Simulation summary

compound, case, theory, remark, stable charge with the Fermi level at the VBM of β-Ga2O3 [e], stable charge with the Fermi level at the CBM of β-Ga2O3 [e]
oxygen vacancy close to the interface between amorphous Al2O3 and (-201) β-Ga2O3, "site 1.1 Å inside β-Ga2O3, measured from interface 1, coordinated by 3 Ga", r²SCAN, one site in one model; shallow levels aren't counted, 2, 0.00